Simulation summary

ordered Ni3Sn0.5Ge0.5 (#123) by r²SCAN → C11 285 GPa, C12 154 GPa, C13 158 GPa, C33 283 GPa, C44 112 GPa, C66 112 GPa